First-principles data

CaPd4B (calcium palladium boride) (Pnma) by r²SCAN → Pd 4d electron count per atom (filled states) 9.3, band center ε_4d − EF of occupied Pd states -3.05 eV, B 2p electron count per atom (filled states) 2.3, band center ε_2p − EF of occupied B states -4.67 eV
Ag2MnSiS4 (I-42m) by r²SCAN → Ag 4d electron count per atom (filled states) 9.8, occupied Ag 4d band center relative to the valence band maximum -3.10 eV, Mn 3d electron count per atom (filled states) 5.3, occupied Mn 3d band center relative to the valence band maximum -2.81 eV, Si 3p electron count per atom (filled states) 2.2, S 3p electron count per atom (filled states) 4.9
C14H13NOS (P2_1) by r²SCAN+rVV10 → C 2p electron count per atom (filled states) 2.8, occupied C 2p band center relative to the valence band maximum -5.34 eV, H 1s electron count per atom (filled states) 0.7, occupied H 1s band center relative to the valence band maximum -6.15 eV, O 2p electron count per atom (filled states) 4.4, occupied O 2p band center relative to the valence band maximum -3.76 eV
Zr3CBi (Cmcm) by r²SCAN → Bi 6p electron count per atom (filled states) 3.6, band center ε_6p − EF of occupied Bi states -3.56 eV
CrPtB (chromium platinum boride) (Cmcm) by r²SCAN → Cr 3d electron count per atom (filled states) 5.0, band center ε_3d − EF of occupied Cr states -2.61 eV, Pt 5d electron count per atom (filled states) 8.9, band center ε_5d − EF of occupied Pt states -3.70 eV, B 2p electron count per atom (filled states) 2.6, band center ε_2p − EF of occupied B states -5.36 eV
NbNiSe5 (niobium nickel selenide) (Cmcm) by r²SCAN+rVV10 → Ni 3d electron count per atom (filled states) 8.6, band center ε_3d − EF of occupied Ni states -2.48 eV, Nb 4d electron count per atom (filled states) 4.0, Se 4p electron count per atom (filled states) 4.3, band center ε_4p − EF of occupied Se states -3.13 eV
Cs2CeNp3O12 (cesium cerium neptunium oxide) (R-3m) by r²SCAN+U → Cs 5p electron count per atom (filled states) 6.0, occupied Cs 5p band center relative to the valence band maximum -6.62 eV, Ce 5d electron count per atom (filled states) 1.3, occupied Ce 5d band center relative to the valence band maximum -2.74 eV, Ce 4f electron count per atom (filled states) 0.8, occupied Ce 4f band center relative to the valence band maximum -1.30 eV
La5Si3O13 (P6_3/m) by r²SCAN → O 2p electron count per atom (filled states) 4.9, occupied O 2p band center relative to the valence band maximum -7.24 eV
RbMnF4·H2O (C2/c) by r²SCAN+U → H 1s electron count per atom (filled states) 0.3, occupied H 1s band center relative to the valence band maximum -7.37 eV, F 2p electron count per atom (filled states) 5.7, occupied F 2p band center relative to the valence band maximum -3.58 eV
Sc2NiPt3Ga2 intermetallic (P3m1) by r²SCAN → Sc 3d electron count per atom (filled states) 1.7, band center ε_3d − EF of occupied Sc states -2.50 eV, Ni 3d electron count per atom (filled states) 8.9, band center ε_3d − EF of occupied Ni states -1.59 eV, Pt 5d electron count per atom (filled states) 9.0, band center ε_5d − EF of occupied Pt states -3.71 eV
Cs2MnSiSe4 (Fddd) by r²SCAN+rVV10 → Cs 5p electron count per atom (filled states) 6.0, occupied Cs 5p band center relative to the valence band maximum -8.52 eV, Mn 3d electron count per atom (filled states) 5.4, occupied Mn 3d band center relative to the valence band maximum -2.52 eV, Si 3p electron count per atom (filled states) 2.3, Se 4p electron count per atom (filled states) 4.8
Sc2CrSi2 (scandium chromium silicide) (C2/m) by r²SCAN → Sc 3d electron count per atom (filled states) 1.9, band center ε_3d − EF of occupied Sc states -1.79 eV, Cr 3d electron count per atom (filled states) 5.1, band center ε_3d − EF of occupied Cr states -2.03 eV, Si 3p electron count per atom (filled states) 3.2, band center ε_3p − EF of occupied Si states -3.00 eV
La2Rh3Al9 intermetallic (Cmcm) by r²SCAN → La 5d electron count per atom (filled states) 2.6, band center ε_5d − EF of occupied La states -2.28 eV, La 4f electron count per atom (filled states) 0.2, band center ε_4f − EF of occupied La states -1.72 eV, Rh 4d electron count per atom (filled states) 8.4, band center ε_4d − EF of occupied Rh states -2.75 eV
C12H10Na2O6P2 (C2/c) by r²SCAN+rVV10 → O 2p electron count per atom (filled states) 5.1, occupied O 2p band center relative to the valence band maximum -3.26 eV
FrK2As (francium potassium arsenide) (Fm-3m) by r²SCAN+rVV10 → K 3p electron count per atom (filled states) 6.0, occupied K 3p band center relative to the valence band maximum -15.02 eV, As 4s electron count per atom (filled states) 1.8, occupied As 4s band center relative to the valence band maximum -8.37 eV, As 4p electron count per atom (filled states) 4.8, occupied As 4p band center relative to the valence band maximum -0.38 eV
ScHfCuGa (F-43m) by r²SCAN → Ga 4s electron count per atom (filled states) 1.2, band center ε_4s − EF of occupied Ga states -6.93 eV, Ga 4p electron count per atom (filled states) 2.7, band center ε_4p − EF of occupied Ga states -2.60 eV